We ran r²SCAN + T-matrix and Boltzmann transport on Si-site Ru in 3C-SiC (charge state 0, defect concentration 1×10²⁰ cm⁻³, T = 300 K, within the RTA) (remark: this method missed its lab check; may not be converged in the phonon mesh) and found that its phonon frequency f_50 at 50% of the accumulated κph is 2.6 THz and its MFP at the 50% point of the phonon thermal conductivity accumulation function is 920 nm. When Si in an interstitial position in InAs (+2 charge state, 1 × 10²⁰ defects per cm³, at 300 K within the relaxation time approximation, excluding scattering by free carriers) is calculated with HSE06 (partly with r²SCAN force constants) + T-matrix and Boltzmann transport (remark: the same calculation in r2SCAN missed its lab check on dopants that give free carriers; the defect's scattering is probably a little low), the phonon frequency f_50 at 50% of the accumulated κph is 0.95 THz and the MFP at the 50% point of the phonon thermal conductivity accumulation function is 570 nm. When Al in an interstitial position in cubic diamond (C) (-1 charge state, 1 × 10²⁰ defects per cm³, at 300 K within the relaxation time approximation, excluding scattering by free carriers) is calculated with r²SCAN + T-matrix and Boltzmann transport (remark: this method missed its lab check on dopants that give free carriers), the phonon frequency f_50 at 50% of the accumulated κph is 4.4 THz and the MFP at the 50% point of the phonon thermal conductivity accumulation function is 2100 nm. We ran HSE06 (partly with r²SCAN force constants) + T-matrix and Boltzmann transport on a Nb substitutional in Si (RTA at 300 K, q = -1, S = 2/2, n_def = 1×10²⁰ cm⁻³, without phonon–carrier scattering) (remark: the same calculation in r2SCAN missed its lab check on dopants that give free carriers; leaves out scattering by the defect's spin or reorientation; from a small supercell, whose images affect the defect strongly) and found that its phonon frequency f_50 at 50% of the accumulated κph is 1.4 THz and its MFP at the 50% point of the phonon thermal conductivity accumulation function is 1200 nm. We ran HSE06 (partly with r²SCAN force constants) + T-matrix and Boltzmann transport on O on P's site in zinc-blende InP (F-43m) (charge -1, no free-carrier scattering, 1e20 defects/cm³, 300 K, relaxation-time approximation) (remark: the same calculation in r2SCAN missed its lab check on dopants that give free carriers; the defect's scattering is probably a little low; from a small supercell, whose images affect the defect strongly) and found that its phonon frequency f_50 at 50% of the accumulated κph is 1.2 THz and its MFP at the 50% point of the phonon thermal conductivity accumulation function is 380 nm. When Ga-site B in corundum-type Ga₂O₃ (neutral, B relaxed off-center, defect concentration 1 × 10²⁰ cm⁻³, 300 K, RTA) is calculated with PBEsol (partly with r²SCAN force constants) + T-matrix and Boltzmann transport (remark: the same calculation in r2SCAN missed its lab check; the change in the bonds probably reaches beyond the atoms calculated), the phonon frequency f_50 at 50% of the accumulated κph is 2.3 THz and the MFP at the 50% point of the phonon thermal conductivity accumulation function is 63 nm. We ran HSE06 (partly with r²SCAN force constants) + T-matrix and Boltzmann transport on a vacant O lattice site in corundum (Al₂O₃) (charge state 0, defect concentration 1×10²⁰ cm⁻³, T = 300 K, within the RTA) (remark: the same calculation in r2SCAN missed its lab check; a lower structure may have been missed; this charge state may not be the stable one) and found that its phonon frequency f_50 at 50% of the accumulated κph is 4.5 THz and its MFP at the 50% point of the phonon thermal conductivity accumulation function is 53 nm. We ran HSE06 (partly with r²SCAN force constants) + T-matrix and Boltzmann transport on In-site Sb in InN (+2 charge state, 1 × 10²⁰ defects per cm³, at 300 K within the relaxation time approximation, excluding scattering by free carriers) (remark: the same calculation in r2SCAN missed its lab check on dopants that give free carriers; the defect's scattering is probably a little low) and found that its phonon frequency f_50 at 50% of the accumulated κph is 1.9 THz and its MFP at the 50% point of the phonon thermal conductivity accumulation function is 370 nm. We ran r²SCAN + T-matrix and Boltzmann transport on P in an interstitial position in c-BAs (-1 charge state, 1 × 10²⁰ defects per cm³, at 300 K within the relaxation time approximation, excluding scattering by free carriers) (remark: this method missed its lab check on dopants that give free carriers) and found that its phonon frequency f_50 at 50% of the accumulated κph is 2.0 THz and its MFP at the 50% point of the phonon thermal conductivity accumulation function is 740 nm. We ran r²SCAN + T-matrix and Boltzmann transport on O in an interstitial position in GaP (-2 charge state, 1 × 10²⁰ defects per cm³, at 300 K within the relaxation time approximation, excluding scattering by free carriers) (remark: this method missed its lab check on dopants that give free carriers; the defect's scattering is probably a little low) and found that its phonon frequency f_50 at 50% of the accumulated κph is 1.4 THz and its MFP at the 50% point of the phonon thermal conductivity accumulation function is 640 nm. We ran HSE06 (partly with r²SCAN force constants) + T-matrix and Boltzmann transport on interstitial Si in wurtzite AlN (P63mc) (charge +4, no free-carrier scattering, 1e20 defects/cm³, 300 K, relaxation-time approximation) (remark: the same calculation in r2SCAN missed its lab check on dopants that give free carriers; the defect's scattering is probably a little low; rough, as an atom is too loosely held to be harmonic) and found that its phonon frequency f_50 at 50% of the accumulated κph is 3.3 THz and its MFP at the 50% point of the phonon thermal conductivity accumulation function is 310 nm. When O-site As in MgO (RTA at 300 K, q = +1, S = 2/2, n_def = 1×10²⁰ cm⁻³, without phonon–carrier scattering) is calculated with HSE06 (partly with r²SCAN force constants) + T-matrix and Boltzmann transport (remark: the same calculation in r2SCAN missed its lab check on dopants that give free carriers; the defect's scattering is probably a little low; leaves out scattering by the defect's spin or reorientation), the phonon frequency f_50 at 50% of the accumulated κph is 5.6 THz and the MFP at the 50% point of the phonon thermal conductivity accumulation function is 25 nm. We ran r²SCAN + T-matrix and Boltzmann transport on In-site Ta in rhombohedral GaInZnO₄ (R3m) (modeled as ordered, q = +2 defects at 1E20/cm³, 300 K, single-mode relaxation-time approximation, no phonon scattering by electrons or holes) (remark: this method missed its lab check on dopants that give free carriers; the defect's scattering is probably a little low; the real, disordered material conducts heat much less well) and found that its phonon frequency f_50 at 50% of the accumulated κph is 1.4 THz and its MFP at the 50% point of the phonon thermal conductivity accumulation function is 230 nm. We ran HSE06 (partly with r²SCAN force constants) + T-matrix and Boltzmann transport on Ga-site Ti in GaAs (+1 charge state, 1 × 10²⁰ defects per cm³, at 300 K within the relaxation time approximation, excluding scattering by free carriers) (remark: the same calculation in r2SCAN missed its lab check on dopants that give free carriers; the defect's scattering is probably a little low; from a small supercell, whose images affect the defect strongly) and found that its phonon frequency f_50 at 50% of the accumulated κph is 1.6 THz and its MFP at the 50% point of the phonon thermal conductivity accumulation function is 160 nm. When N-site P in beta-Si₃N₄ (1E20/cm³ uncharged P substituting for 6h N, relaxed off-site, 300 K, relaxation-time approx.) is calculated with PBEsol (partly with r²SCAN force constants) + T-matrix and Boltzmann transport (remark: the same calculation in r2SCAN missed its lab check; may not be converged in the phonon mesh; this method makes the pure crystal's conductivity far too high), the phonon frequency f_50 at 50% of the accumulated κph is 3.3 THz and the MFP at the 50% point of the phonon thermal conductivity accumulation function is 280 nm. We ran PBEsol (partly with r²SCAN force constants) + T-matrix and Boltzmann transport on interstitial Li in BN (F-43m) (charge +1, no free-carrier scattering, 1e20 defects/cm³, 300 K, relaxation-time approximation) (remark: the same calculation in r2SCAN missed its lab check on dopants that give free carriers; the defect's scattering is probably a little low) and found that its phonon frequency f_50 at 50% of the accumulated κph is 8.8 THz and its MFP at the 50% point of the phonon thermal conductivity accumulation function is 390 nm.